Crystal	Symmetry	System	Functional	Remark	Result	observed
ScPt2Ga	Cmcm	-	MACE-MPA-0 (machine-learned potential)	without LO-TO splitting	ω_max(Γ) 246 cm-1	-
C6Cl4BrNO	P2_1	-	DSH	-	calculated electronic band gap 4.37 eV	-
C8H6N2O2Te4	P-1	+2% biaxial strain parallel to (010), zero out-of-plane strain	HSEsol	doubtful: the k-mesh, or the interpolation on it, may be too coarse	calculated electronic band gap 0.27 eV	-
PbTi3O7	P21/m	-	HSE06	-	calculated electronic band gap 3.26 eV	-
K2InH5	P4/mmm	-	r²SCAN	-	E_form -0.12 eV/atom	-
V2OH2F2	C2/c	-	optB88-vdW	-	calculated electronic band gap 0.74 eV	-
In3AlAs2Sb2	P-4m2	+1.2% [100] uniaxial strain	BEEF-vdW	-	energy relative to the unstrained structure 0.735 meV atom⁻¹; σ_uniaxial (tensile > 0) 0.669 GPa	-
C4H10Br2CuN10	P-1	under an applied pressure of 4 GPa	LDA	doubtful	harmonic mean of the directional hole effective masses 4.563 m₀	-
ZrMnRh2	P4/mmm	-	r²SCAN	doubtful: it includes the strain energy of another functional's geometry	E_form -0.76 eV/atom	-
Co3Au3Ag2	Pm	-	GGA-PBEsol	-	theoretical density 13.82 g cm⁻³; mean NN distance 2.598 angstrom; cell length a 4.814 angstrom; lattice parameter b 4.475 angstrom; c 5.493 angstrom; ∠(a, c) of the conventional cell 92.90 degrees	-
BaMgBiTaO6	F-43m	-	BEEF-vdW	-	atomic volume 13.4 A^3/atom	-
Ir5Pd	P-3m1	-	r²SCAN	-	cell length a 2.728 angstrom; c 13.38 angstrom; theoretical density 20.55 g cm⁻³; mean NN distance 2.707 angstrom	-
CaPbC2O6	R-3	-	MACE-MPA-0 (machine-learned potential)	-	C44 25.02 GPa; νH 0.338; longitudinal sound speed in the polycrystalline material 4.697 km/s; speed of sound (shear waves, polycrystal) 2.322 km/s; elastic-constant Debye temperature TD 322.2 K	-
FeTi2Si2	C2/m	-3% isotropic strain within the (001) plane	LDA	-	electronic DOS in a window of about ±0.2 eV centered on the Fermi energy 0.504 states/eV per atom; energy relative to the unstrained structure 31.31 meV atom⁻¹; average in-plane normal stress (+ tensile, − compressive) -12.84 GPa	-
Nb2WReSe8	Pmm2	-	N12	doubtful: it includes the strain energy of another functional's geometry	E_form -0.63 eV/atom	-
Ni3Si	Pm-3m	+2% biaxial strain in the (110) plane, other dimensions held	r²SCAN	-	electronic DOS in a window of about ±0.2 eV centered on the Fermi energy 0.579 states/eV per atom; mean carrier speed at the Fermi energy 1.520 10⁵ m/s; energy relative to the unstrained structure 13.93 meV atom⁻¹; average in-plane normal stress (+ tensile, − compressive) 10.17 GPa	-
Ti5Te6Se2	C2/m	-	HSE06	doubtful: the run may have ended in a false, metastable or unconverged electronic or spin state	total magnetic moment per atom 0.07 μ_B/atom	-
C6H3F3	C2/c	under an applied pressure of 1.5 GPa	r2SCAN+D4	-	calculated electronic band gap 4.63 eV	-
BaCoO2H	P4/mmm	-	SCAN+rVV10	-	E_form -1.62 eV/atom	-
LaBiO3	C2/m	-	HSE06	doubtful: two programs disagree under PBEsol	electron band mass 1.24 m₀	-
LaLu2NbO7	Cmcm	-	r2SCANh	-	calculated electronic band gap 4.14 eV	-
La4Bi3Te	Fmmm	-	HSE06	-	calculated electronic band gap 0.00 eV	-
MgNi5Al2	I4/mmm	-	PET-OMat-S (machine-learned potential)	-	lowest optical phonon frequency at Γ (imaginary shown as negative) 160.6 cm-1	-
CoCu2Al2	Imm2	-	r²SCAN	-	theoretical density 6.469 g cm⁻³; mean NN distance 2.454 angstrom; cell length a 2.776 angstrom; lattice parameter b 3.384 angstrom; c 13.11 angstrom; average distance from the Cu site to its first coordination shell 2.660 angstrom	-
tungsten diselenide (WSe2)	R-3m	-	rev-vdW-DF2	-	theoretical density 9.360 g cm⁻³; mean NN distance 2.563 angstrom; cell length a 3.281 angstrom; c 39.03 angstrom; mean bond length between the W site and its 6 nearest neighbours 2.563 angstrom	WSe2 (hexagonal, P63/mmc): density = 9 g/cm³
LaOs2Zn2C	P4/mmm	-	r2SCAN+rVV10	-	atomic volume 15.8 A^3/atom	-
Cs4Li3AgTi2Te8	C2	+2% biaxial strain parallel to (001), zero out-of-plane strain	GGA-PBEsol	-	electron band mass 1.89 m₀	-
CoRh3Bi4P4	P1	-3% biaxial strain parallel to (100), zero out-of-plane strain	r²SCAN	-	mean NN distance 2.377 angstrom; distance from phosphorus to the closest atom in its first coordination shell 2.209 angstrom; maximum first-shell P–neighbour separation r_max 2.329 angstrom	-
Pt3Ag2Cu2	C2/m	-	HSE12s	-	electronic DOS in a window of about ±0.2 eV centered on the Fermi energy 0.407 states/eV per atom	-
Mg4ZrAg5	P4/mmm	-	LDA	doubtful: it includes the strain energy of another functional's geometry	E_form -0.22 eV/atom	-
SbGaSe2Te	R3m	under an applied pressure of 8 GPa	LDA	-	electronic DOS in a window of about ±0.2 eV centered on the Fermi energy 0.282 states/eV per atom	-
V4ZnC2As	P-6m2	-1.5% [11-20] uniaxial strain	HSE12s	-	atomic volume 11.5 A^3/atom	-